| compound | symmetry | system | functional | V/N [Å³/atom] |
|---|---|---|---|---|
| YScB2O6 | No. 148 | +1% isotropic strain within the (0001) plane | LDA | 10.6 |
| Si3Ge2Sn | No. 44 | - | GFN1-xTB (tight binding) | 24.3 |
| Cd2SnSe2Te | No. 156 | - | PET-OMat-S (machine-learned potential) | 26.7 |
| Sc3Al2N5 | C2/m | -0.75% uniaxial strain along [100] | PBEsol | 10.0 |